First-principles data

1. Ge(100)-p(2×2) (clean, buckled dimers), surface Ge atom (bonded to 3 Ge, and to Hf of the adsorbate; 0.3 Å below the adsorbate-free surface's top heavy atom) beside intact adsorbed HfCl4, coverage 0.78 per nm²: r2SCAN+rVV10 shortest Ge–Ge bond 2.45 Å, length of the longest germanium–germanium bond 2.51 Å, distance from surface Ge to the bonded Hf atom of the adsorbate 2.72 Å